Calculated properties

With r2SCAN, we obtain for Ca$_{3}$Sn$_{2}$O$_{7}$ (space group #36) a formation energy per atom of -2.61 eV/atom.
Calculations on Ni$_{2}$Ge (space group #194) with r2SCAN yield a formation energy per atom of -0.23 eV/atom. Experimentally, Ni2Ge (Pnma) has a formation enthalpy of -26.3 kcal/mol (298 K).